substitutional Cl on the Rh site at the Σ3 (112)[1-10] symmetric tilt grain boundary of CsCl-type RhAl, one impurity atom per 0.87 nm²; DFT-r2SCAN (remark: not checked against measurements); solute binding energy at the most stable site relative to a substitutional site in bulk RhAl, negative if bound -1.48 eV